Computed values

[DFT-PBEsol] HfSi2N4 (space group Pm): mean atomic volume = 12 Å3/atom
[DFT-PBEsol] TaVS5 (space group Pm): ΔH_f = -0.5 eV atom⁻¹
[r2SCAN+rVV10] Re2SSeTe2 (space group P3m1), on the lattice of W2SSeTe2: density of electronic states g(E) within roughly 0.2 eV on either side of the Fermi level = 0.972 states/eV per atom
[PBE+D3(BJ)] B1 NaI: calculated E_g (direct) = 3.564 eV [experiment: band gap 5.8 eV]
[revTPSS] Ti3Mo5CN7 (space group Cm), +3.6% biaxial strain in the (010) plane: density of electronic states g(E) within roughly 0.4 eV on either side of the Fermi level = 0.381 states/eV per atom
[revTPSS] InVP2Br2 (space group P-6m2): density of electronic states g(E) within roughly 0.2 eV on either side of the Fermi level = 0.576 states/eV per atom
[PET-MAD-S 1.6 (machine-learned potential)] Ti5SiN8 (space group F-43m): mean atomic volume = 10 Å3/atom
[DFT-PBEsol] chalcopyrite MgSiN2 (space group I-42d), -2.4% biaxial strain in the (001) plane: strain energy per atom = 6.644 meV/atom, average in-plane normal stress (+ tensile, − compressive) = -4.261 GPa
[DFT-PBEsol] In2NiSn (space group P4/mmm): density of electronic states g(E) within roughly 0.2 eV on either side of the Fermi level = 0.497 states/eV per atom, mean carrier speed at the Fermi energy = 7.342 10⁵ m/s
[LAK] ScAlO3 (space group Pm-3m): hole effective mass m_h* harmonically averaged over directions = 0.673 m_e
[DFT-PBEsol] MoHfCN (space group P4/mmm): softest optical mode frequency at q = 0 (negative if unstable) = 124.2 1/cm
[EAM (force field)] AgCu4 (space group C2/m), +2% biaxial strain in the (100) plane: mean atomic volume = 13 Å3/atom
[DFT-PBE] ScInN2 (space group P4/mmm): softest optical mode frequency at q = 0 (negative if unstable) = 147.9 1/cm
[DFT (r2SCAN)] SnGe2Te3 (space group P4/mmm), at 2 GPa: mean atomic volume = 28 Å3/atom
[DFT-PBE] Hf2VRu3As3 (space group Ima2): mean atomic volume = 16 Å3/atom
[DFT-PBE] NiAs-type CrSe (space group P63/mmc) (remark: not the ground state): a = 3.776 angstrom, c-axis length = 6.136 angstrom, mass per unit volume = 5.739 g cm⁻³, mean nearest-neighbor separation = 2.666 angstrom, minimum pair distance r_min around Cr sites = 2.666 angstrom [experiment: a = 3.684, c = 6.019 Å (NiAs type), density 6.1 g/cm³]